Simulation summary

r2SCAN on HSE06 geometries gives F on C's site next to vanadium (V, which isn't a vacancy) on Si's site in 4H-SiC [P63mc] (4H polytype, charge 0, spin 1, on the hexagonal site of Si and the quasi-cubic site of C, about Cs symmetry, nucleus: V with 1 F at 1.95 Å and 3 C at 1.99 to 2.01 Å, part of the defect and with the most spin) (remark: not checked against measurements) a quadrupole coupling eQVzz/h of ⁵¹V of -5.08 MHz.